1. Au₃Pd [Pmm2], neutral Au vacancy defect (Vac_Au) (site 1 of 3), 32-atom cell: r2SCAN meta-GGA density of states N(E) averaged over approximately E_F ± 0.4 eV 0.352 states/eV per atom
2. Mo₃Nb₂Ti(101) surface [P4/mmm], 12.0 Å film: r2SCAN meta-GGA calculated E_g 0.00 eV
3. HfPt₂Se₈Sn [P2/m], Fe substitutional on Pt (Fe_Pt) (site 2 of 2), 1 in 4: r2SCAN+rVV10 length of lattice vector a 6.399 Å, b 3.757 Å, unit-cell edge length c 11.68 Å, average of the 6 shortest interatomic distances from the doping site 2.510 Å, change in average atomic volume -1.641 %
4. NbPtS₆Sn [P3m1], neutral S vacancy defect (Vac_S) (site 2 of 6), 36-atom cell, from the pure elements: HSE06 hybrid DFT (remark: doubtful: it includes the strain energy of another functional's geometry) formation energy 1.60 eV
5. beta-silver aluminate, Ni substitutional on Al (Ni_Al), 1 in 8: DFT (PBEsol) M_tot per cell 3 Bohr magnetons, highest spin magnetic moment among all atomic sites 1.778 Bohr magnetons
6. Bi₂PbSe₃Te [P2/m]: mBEEF (remark: doubtful: it includes the strain energy of another functional's geometry) energy of mixing ΔE_mix (reference states: PbBi₂Te₄ and PbBi₂Se₄, both in space group R3̄m) -6.890 meV/atom
7. LaPS [Pnma], Si substitutional on P (Si_P), 6.25% Si: DFT (PBEsol) M_tot per cell 1 Bohr magnetons, highest spin magnetic moment among all atomic sites 0.152 Bohr magnetons
8. orthorhombic silver indium selenide(100) surface, 14.6 Å film: r2SCAN+rVV10 ionization energy 5.81 eV
9. AlRbS₂ [Ama2], neutral Al vacancy defect (Vac_Al), 48-atom cell: DFT (PBEsol) M_tot per cell 1 Bohr magnetons, highest spin magnetic moment among all atomic sites 0.151 Bohr magnetons
10. HgS [Pmn21], (100) surface, 3.8 Å film: DFT (PBEsol) electron affinity (EA) 4.16 eV
11. Cd₂HgS₃ [P6₃mc], neutral S antisite on the Hg site (S_Hg), 36-atom cell, from the pure elements: mBEEF (remark: doubtful: it includes the strain energy of another functional's geometry) formation energy 2.10 eV
12. MgZrF6 [Fm-3m], Bi substituting for Zr, 1 in 4: r2SCAN meta-GGA calculated widest band gap in the vicinity of the Fermi level 4.794 eV, calculated energy gap between occupied and unoccupied states 0.619 eV